First-principles data

According to DFT-HSE06, Ni5Sb4O15 [P3c1] (remark: the magnetic order is undecided) has a magnetic moment per atom of 0.00 μ_B/atom. At the DFT-r2SCAN level, the (10-12) surface of Pt2CuB [P63/mmc] shows a specific surface energy of 1.36 J m-2. At the DFT-r2SCAN level, Sc2NSe(11-20) surface [R-3m] (remark: on (11−20), N next to Sc, H to N) shows a dissociative chemisorption energy of NH3 with fragments on neighbouring sites at the r²SCAN level of -2.54 eV. According to PBE0, LiInS2 [Pna2_1] has a calculated energy band gap of 4.03 eV. In experiments on LiInS2 (Pna21), the band gap is 3.57 eV (orthorhombic, direct). According to DFT-r2SCAN, Zr3Ta2N6(0001) surface [R-3m] has a WF of 5.07 eV. According to DFT-r2SCAN, β-Li3VO4(110) surface has a specific surface energy of 0.54 J m-2. At the DFT-HSE06 level, BePdSe2 [P42/mmc] shows a calculated energy band gap of 1.14 eV. According to DFT-r2SCAN, Ag2Al6AsP3S4 [Pmc21] has a bulk elastic modulus of 76 GPa. According to DFT-r2SCAN, the (10-1) surface of Nd2SiO5 [C2/c] has a specific surface energy of 1.04 J m-2. At the DFT-r2SCAN level, Ga8As7P(331) surface [F-43m] (remark: may be polar) shows a specific surface energy of 0.93 J m-2. According to DFT-r2SCAN, the He_i defect in HfTa2C2 [Immm] (remark: in a cell of 20 atoms) has a single-atom helium binding energy in the host of -3.15 eV and a volume change on inserting one He atom of 5.1 Å3. According to G₀W₀@r²SCAN (with r²SCAN's spin-orbit coupling added), Ca2Ge7O16 [P-4b2] has a calculated min. direct gap (G0W0, incl. SOC) of 6.03 eV and a calculated difference between the direct and fundamental band gaps (G0W0+SOC) of 0.04 eV. According to r²SCAN+rVV10, Rb9Ca5GaBr10F10 [I4] has a mass density of 3.83 g/cc, an energy relative to competing phases of 106 meV per atom and an atomization energy per atom of 4.09 eV per atom. According to HSE06+D3, ScInSe2 [R-3m] has a calculated energy band gap of 0.34 eV. According to DFT-HSE06, BiZnO3 [R3] has a calculated lowest direct bandgap of 2.46 eV, a mass density of 8.33 g/cc and an energy relative to competing phases of 89 meV per atom. According to DFT-HSE06, SrCaCuScO3S [P4/nmm] has a calculated lowest direct bandgap of 2.94 eV and a calculated energy gap including spin-orbit interaction of 2.93 eV. According to DFT-r2SCAN, MnAl [P-1] has a ΔH_f of -0.30 eV per atom. In experiments on MnAl (phase not stated), the formation enthalpy is -43.4 kJ/mol, or -0.225 eV/atom. At the DFT-r2SCAN level, Be2Sn3Se3S3Cl4 [P-1] shows an electronic dielectric permittivity ε_el (r2SCAN meta-GGA) of 4.19. At the DFT-HSE06 level, LiBiSe2 [R-3m] shows a calculated lowest direct bandgap of 1.54 eV. According to DFT-r2SCAN, Ta7Mo5Os4 [P-43m] has a mean atomic volume of 16.1 Å3/atom. According to DFT-HSE06, RbIn3Mo12Te5S7 [Pm] has a calculated lowest direct bandgap of 0.07 eV. At the DFT-r2SCAN level, W2SeS3(001) surface [Cmce] shows a specific surface energy of 0.04 J m-2. At the DFT-r2SCAN level, Na3Ca2TaO6 [Fddd] shows a mass density of 4.65 g/cc, an energy relative to competing phases of -17 meV per atom and an atomization energy per atom of 5.47 eV per atom. At the r²SCAN+rVV10 level, GaB4As5(130) surface [I-4] shows a specific surface energy of 1.42 J m-2. At the DFT-r2SCAN level, Nd2MgHfO6 [P2_1/c] shows a mass density of 7.62 g/cc and an energy relative to competing phases of -3 meV per atom. At the r²SCAN+rVV10 level, α-Sr(331) surface (remark: perhaps lowered by a distortion) shows a specific surface energy of 0.51 J m-2. At the r²SCAN+rVV10 level, Ni12Ge3Te2(001) surface [I-4m2] (non-spin-polarized) shows a specific surface energy of 0.57 J m-2. According to DFT-r2SCAN, HgCd3O4 [Pmn2_1] has a mean atomic volume of 16.6 Å3/atom. According to DFT-r2SCAN, Yb6Nb13C18 [R-3] has a rigidity modulus of 164 GPa and an elastic modulus (E) of 393 GPa. At the r²SCAN+rVV10 level, TiV5C3(112) surface [C2/m] shows a specific surface energy of 3.13 J m-2. According to DFT-HSE06, Mg5Cd3Hf4O16 [C2] has a calculated energy band gap of 4.82 eV. At the DFT-r2SCAN level, Ra2ZnTeO6 [R-3m] shows a bulk elastic modulus of 112 GPa.